{"formula": "tetragonal Co4Ir3", "sg": "I4/mmm", "xc": "DFT (PBEsol)", "lowest zone-center optical phonon frequency (negative if imaginary) [cm-1]": 73.51}
{"formula": "monoclinic ordered Zr0.5Ti1.5Ni2InSb", "sg": "C2", "xc": "DFT (PBEsol)", "remark": "doubtful", "CBM effective mass [m₀]": 0.63}